Computed values

According to DFT (r2SCAN), an interstitially incorporated N$_2$ molecule in amorphous InGaZnO$_4$ prepared by melt quenching at 270 K/ps (mean over positions adjacent to cavities, electron chemical potential at the CBM, measured from N$_2$ gas) (remark: a learned potential made the glass; not checked against measurements; without dispersion) has a formation energy of the defect in the 0 charge state of 0.47 eV.